DFT results

TaTiGe (I4/mmm); vdW-DF2 (remark: doubtful: it includes the strain energy of another functional's geometry); formation energy per atom -0.16 eV/atom
Cs$_{2}$AsF$_{5}$ (I4mm); LDA; formation energy per atom -2.70 eV/atom
NaHgPS$_{4}$ (I-4); r²SCAN+SOC; formation energy per atom -0.58 eV/atom
LiInO$_{2}$ (R3m); r2SCAN; formation energy per atom -1.88 eV/atom
Ti$_{4}$AlGe (I422); HSE06; formation energy per atom -0.44 eV/atom
ordered Li$_{3}$Sb$_{0.5}$As$_{0.5}$ (P-6m2), 1/1 SL; r2SCAN; formation energy per atom -0.76 eV/atom
ordered AgIn$_{0.5}$Al$_{0.5}$SSe (C2); r2SCAN; formation energy per atom -0.70 eV/atom
MoTa$_{4}$NbC$_{6}$ (P3m1); optB86b-vdW; formation energy per atom -0.56 eV/atom